Simulation summary

At the LAK on r²SCAN geometries level, an In atom (neighbours O at 2.06, 2.07, 2.13, 2.16 and 2.26 Å; nearest metal Ga at 2.92 Å; 2.65 Å from the defect) at interstitial H (charge +1; as a hydroxyl; nearest metals In at 2.5 Å, In at 2.7 Å, Ga at 2.7 Å, In at 2.8 Å and In at 2.9 Å) in amorphous In-Ga-Zn oxide (In:Ga:Zn = 10:1:1) (remark: such values missed their lab check, which had only other elements; a learned potential made the glass; includes a lasting rearrangement of the glass) shows a ¹¹⁵In NQCC (C_Q) of -285 MHz and an EFG tensor asymmetry of 0.85.
At the transition-state theory on r²SCAN+rVV10 level, one Br atom on free-standing monolayer 1H-WS2 with one S vacancy in the upper face (remark: not checked against measurements; bonds of the sheet break open; the atom probably desorbs more easily than it passes; rough, by a factor of ten or more; no tunnelling) shows a log10 of the rate of crossing the barrier through the sheet in s⁻¹ (from where it lands from above, 25 °C) of -134.4, a log10 of the prefactor for crossing the barrier through the sheet in s⁻¹ (from where it lands from above, 25 °C) of 12.2, a log10 of the rate of crossing the barrier through the sheet in s⁻¹ (from where it lands from above, 400 °C) of -52.7 and a log10 of the prefactor for crossing the barrier through the sheet in s⁻¹ (from where it lands from above, 400 °C) of 12.2.
At the r2SCAN level, Si substituting for Ru at the Σ9 (221)[1-10] symmetric tilt grain boundary in CsCl-type RuAl (one solute atom per 0.80 nm²) (remark: not checked against measurements) shows a Rice-Wang change in work of separation per solute atom, solute at its most stable site on either fracture surface (negative if embrittling) of -0.89 eV, a work of separation with solute minus that without, per area (solute at the most stable site of either fracture surface) of -0.18 J/m2 and a solute segregation energy to the free surface of RuAl, substitutional bulk reference, most favourable site on either fracture surface (negative favours segregation) of -2.37 eV.
According to r2SCAN, an O atom (bonded to 3 In and 1 Ga; to 2 In and 1 Ga without the defect; 3.36 Å from the defect) at an O vacancy (charge 0; the missing O was bonded to 3 In; nearest metals In at 1.9 Å, In at 2.1 Å, In at 2.4 Å, Ga at 3.3 Å and Ga at 3.6 Å) in amorphous InGaZnO4 of low density (4.75 g/cm³) (remark: such values missed their lab check; a learned potential made the glass) has an electric quadrupole coupling constant C_Q of the O-17 nucleus of 3.58 MHz and an EFG tensor asymmetry of 0.79.